First-principles data

Formula & Symmetry & Case & Functional & Remark & Highest Γ-point phonon frequency [cm⁻¹] \\
\hline
CdHgTe2 & P3m1, no. 156 & - & PBEsol & without LO-TO splitting & 143 \\
fluorite-type cobalt disilicide & Fm-3m, no. 225 & (001) plane strained biaxially by -0.8% & GFN1-xTB (tight binding) & without LO-TO splitting & 344 \\